First-principles data

When the reaction MoOI3* → MoOI2* + I* on Mo(110) precovered with 14.3 Si per nm² (1.12 nm² cell) is calculated with harmonic transition-state theory on rev-vdW-DF2 (remark: this method missed its lab check on clean surfaces' barriers; the surface itself rearranges), the 300 °C reverse rate constant per site at unit coverages, log10(k/s⁻¹) is 7.4.
When cleavage of iodine from surface-bound SiI2, with SiI and I both staying adsorbed, on tetragonal MoSi2(112) terminated by silicon is calculated with harmonic transition-state theory on RPBE//rev-vdW-DF2 (remark: the surface itself rearranges), the 300 °C reverse rate constant per site at unit coverages, log10(k/s⁻¹) is 7.3.
We ran harmonic transition-state theory on optB88-vdW//rev-vdW-DF2 on the reaction Ru(EtCp)(dmpd)* + O* → Ru(CH3C(CH)CHC(CH2)CH3)(EtCp)* + OH* on Ru(0001) (dmpd: 2,4-dimethylpentadienyl) (remark: the same calculation in rev-vdW-DF2 missed its lab check on barriers) and found that its 300 °C reverse rate constant per site at unit coverages, log10(k/s⁻¹) is -14.0.